{"compound": "AgCu4Ni", "space_group": "P-3m1, trigonal", "method": "PBEsol+DMFT", "max. long-lived d moment (PM state) [μB]": 0.250, "largest instantaneous d-electron local moment [μB]": 1.011, "quasiparticle mass enhancement factor m*/m_b": 1.608}
{"compound": "MgCo", "space_group": "Fd-3m", "system": "neutral Co vacancy (site 1 of 2), 24-atom cell", "method": "PBEsol+DMFT", "max. long-lived d moment (PM state) [μB]": 0.797, "largest instantaneous d-electron local moment [μB]": 1.522}
{"compound": "Cr2MoN4W", "space_group": "P-6m2, hexagonal", "method": "PBEsol+DMFT", "max. long-lived d moment (PM state) [μB]": 0.864, "largest instantaneous d-electron local moment [μB]": 2.062, "quasiparticle mass enhancement factor m*/m_b": 1.858}
{"compound": "In3Ni5", "space_group": "Cmmm, orthorhombic", "method": "PBEsol+DMFT", "max. long-lived d moment (PM state) [μB]": 0.115, "largest instantaneous d-electron local moment [μB]": 0.998, "quasiparticle mass enhancement factor m*/m_b": 1.488}